First-principles data

* wurtzite ZnO in P63mc, Pb at the Zn position, neutral, averaged over directions: r2SCAN + T-matrix and Boltzmann transport (remark: this method missed its lab check) concentration of defects at which the phonon thermal conductivity at room temperature falls by 10% 4.9e+18 cm^-3, concentration of defects at which the phonon thermal conductivity at room temperature falls by 50% 1.1e+20 cm^-3
* cubic In2O3, Gd at the In position, C2-symmetric In site, neutral: HSE06 (partly with r2SCAN force constants) + T-matrix and Boltzmann transport (remark: the same calculation in r2SCAN missed its lab check) concentration of defects at which the phonon thermal conductivity at room temperature falls by 10% 2.6e+20 cm^-3